{"formula": "amorphous In-Ga-Zn-O (In:Ga:Zn = 1:3:6)", "case": "Zn atom (neighbours O at 1.95, 2.04, 2.10 and 2.28 Å; nearest metal Zn at 2.78 Å; 1.68 Å from the defect) at an O vacancy (charge +1; the missing O was bonded to 1 Ga and 3 Zn; nearest metals Zn at 1.7 Å, Zn at 1.7 Å, Zn at 2.5 Å, Ga at 2.8 Å and Zn at 3.1 Å)", "xc": "HSE06 on r²SCAN geometries", "remark": "not checked against measurements; a learned potential made the glass; the isotropic part lacks core polarization; this form is never the stable one in HSE06", "⁶⁷Zn isotropic hyperfine parameter A_iso [MHz]": 221, "⁶⁷Zn HFC tensor principal value of least magnitude [MHz]": 211, "principal ⁶⁷Zn hyperfine coupling constant of intermediate magnitude [MHz]": 214, "principal ⁶⁷Zn hyperfine coupling constant of largest magnitude [MHz]": 237}
{"formula": "amorphous InGaZnO4 (a-InGaZnO4)", "case": "Zn atom (neighbours O at 1.95, 2.00, 2.11, 2.16 and 2.17 Å; nearest metal In at 3.16 Å; 4.5 Å from the defect) at interstitial H (charge 0; as H on metal; nearest metals Zn at 1.8 Å, Zn at 2.4 Å, Ga at 2.4 Å, In at 2.5 Å and In at 2.9 Å)", "xc": "HSE06 on r²SCAN geometries", "remark": "a learned potential made the glass; the isotropic part lacks core polarization; this form is never the stable one in HSE06", "⁶⁷Zn isotropic hyperfine parameter A_iso [MHz]": -2.3, "⁶⁷Zn HFC tensor principal value of least magnitude [MHz]": -0.7, "principal ⁶⁷Zn hyperfine coupling constant of intermediate magnitude [MHz]": -2.9, "principal ⁶⁷Zn hyperfine coupling constant of largest magnitude [MHz]": -3.4}
{"formula": "amorphous Ga-Zn-O with Ga:Zn = 1:5", "case": "Zn atom (neighbours O at 1.88, 1.90 and 2.01 Å; nearest metal Zn at 2.91 Å; 1.97 Å from the defect) at an O vacancy (charge +1; the missing O was bonded to 1 Ga and 2 Zn; nearest metals Ga at 1.8 Å, Zn at 1.9 Å, Zn at 2.0 Å, Zn at 3.2 Å and Ga at 3.2 Å)", "xc": "DFT (r2SCAN)", "remark": "not checked against measurements; a learned potential made the glass; the isotropic part lacks core polarization; this form is never the stable one in HSE06", "⁶⁷Zn isotropic hyperfine parameter A_iso [MHz]": 46.5, "⁶⁷Zn HFC tensor principal value of least magnitude [MHz]": 38.9, "principal ⁶⁷Zn hyperfine coupling constant of intermediate magnitude [MHz]": 43.4, "principal ⁶⁷Zn hyperfine coupling constant of largest magnitude [MHz]": 57.3}
{"formula": "amorphous In-Ga-Zn-O (In:Ga:Zn = 2:1:2)", "case": "metal with the most spin at an O vacancy (charge +1)", "xc": "DFT (r2SCAN)", "remark": "not checked against measurements; a learned potential made the glass; the isotropic part lacks core polarization; such forms are almost never the stable ones; most sites may ionize in a larger cell", "isotropic ⁶⁷Zn hyperfine coupling (mean over 5 sites where that is Zn) [MHz]": 322, "isotropic ⁶⁷Zn hyperfine coupling (lowest of 5 sites where that is Zn) [MHz]": 226, "isotropic ⁶⁷Zn hyperfine coupling (highest of 5 sites where that is Zn) [MHz]": 408, "scatter (1σ) of the isotropic ⁶⁷Zn hyperfine coupling (over 5 sites where that is Zn) [MHz]": 74}
{"formula": "amorphous In-Ga-Zn-O (In:Ga:Zn = 1:1:4)", "case": "Zn atom (neighbours O at 1.97, 2.04 and 2.06 Å; nearest metal Zn at 2.74 Å; 1.7 Å from the defect) with the most spin in its sphere at an O vacancy (charge +1; the missing O was bonded to 1 In and 3 Zn; nearest metals Zn at 1.7 Å, Zn at 1.7 Å, Zn at 1.9 Å, In at 2.4 Å and Ga at 3.6 Å)", "xc": "DFT (r2SCAN)", "remark": "not checked against measurements; a learned potential made the glass; the isotropic part lacks core polarization; this form is never the stable one in HSE06", "⁶⁷Zn isotropic hyperfine parameter A_iso [MHz]": 293, "⁶⁷Zn HFC tensor principal value of least magnitude [MHz]": 285, "principal ⁶⁷Zn hyperfine coupling constant of intermediate magnitude [MHz]": 286, "principal ⁶⁷Zn hyperfine coupling constant of largest magnitude [MHz]": 307}
{"formula": "amorphous Ga-Zn-O with Ga:Zn = 1:2", "case": "Zn atom (neighbours O at 1.93, 1.99 and 2.01 Å; nearest metal Zn at 2.69 Å; 2.11 Å from the defect) at an O vacancy holding one H (charge 0; as H on metal; the missing O was bonded to 1 Ga and 2 Zn; nearest metals Ga at 1.8 Å, Zn at 1.9 Å, Zn at 2.1 Å, Zn at 3.0 Å and Ga at 3.4 Å)", "xc": "DFT (r2SCAN)", "remark": "not checked against measurements; a learned potential made the glass; the isotropic part lacks core polarization; this form is never the stable one in HSE06", "⁶⁷Zn isotropic hyperfine parameter A_iso [MHz]": 105, "⁶⁷Zn HFC tensor principal value of least magnitude [MHz]": 93.0, "principal ⁶⁷Zn hyperfine coupling constant of intermediate magnitude [MHz]": 98.0, "principal ⁶⁷Zn hyperfine coupling constant of largest magnitude [MHz]": 124}
{"formula": "amorphous Ga-Zn-O with Ga:Zn = 1:1", "case": "Zn atom (neighbours O at 1.90, 1.94, 2.02 and 2.15 Å; nearest metal Ga at 3.05 Å; 6.2 Å from the defect) at an O vacancy holding one H (charge 0; as H on metal; the missing O was bonded to 1 Ga and 3 Zn; nearest metals Zn at 1.7 Å, Zn at 2.0 Å, Ga at 2.2 Å, Zn at 2.3 Å and Ga at 3.3 Å)", "xc": "DFT (r2SCAN)", "remark": "not checked against measurements; a learned potential made the glass; the isotropic part lacks core polarization; this form is never the stable one in HSE06", "⁶⁷Zn isotropic hyperfine parameter A_iso [MHz]": 20.7, "⁶⁷Zn HFC tensor principal value of least magnitude [MHz]": 19.8, "principal ⁶⁷Zn hyperfine coupling constant of intermediate magnitude [MHz]": 20.1, "principal ⁶⁷Zn hyperfine coupling constant of largest magnitude [MHz]": 22.1}
{"formula": "amorphous Ga-Zn-O with Ga:Zn = 2:1", "case": "Zn atom (neighbours O at 1.93, 1.96, 1.96 and 2.00 Å; H at 1.71 Å; nearest metal Ga at 2.88 Å; 1.71 Å from the defect) at interstitial H (charge 0; as H on metal; nearest metals Zn at 1.7 Å, Ga at 1.9 Å, Ga at 2.6 Å, Zn at 2.8 Å and Ga at 3.4 Å)", "xc": "DFT (r2SCAN)", "remark": "a learned potential made the glass; the structure isn't a minimum in HSE06; the isotropic part lacks core polarization; this form is never the stable one in HSE06", "⁶⁷Zn isotropic hyperfine parameter A_iso [MHz]": -43.9, "⁶⁷Zn HFC tensor principal value of least magnitude [MHz]": -22.9, "principal ⁶⁷Zn hyperfine coupling constant of intermediate magnitude [MHz]": -46.1, "principal ⁶⁷Zn hyperfine coupling constant of largest magnitude [MHz]": -62.8}